DFT results

Task: estimate the PBEsol+DMFT at 600 K with a fixed double counting result for monoclinic Mg₂ScV₃N₆ (C2/m) (double counting: fixed, bands: pbesol, kelvin: 600).
Answer: magnetic-ion contribution to the states at the poorer edge of the DMFT gap (0 if there is no gap or a wide band sets it) 0.00 %